DFT results

La2Pd4InGe3 (space group P-4m2), neutral O interstitial, 30-atom cell, from the pure elements by PBEsol → formation enthalpy -2.5 eV
La2Ni3P4 (space group #115), neutral lanthanum monovacancy (V_La), vs. pure elements, 36 atoms/cell by PBEsol → formation enthalpy 5.0 eV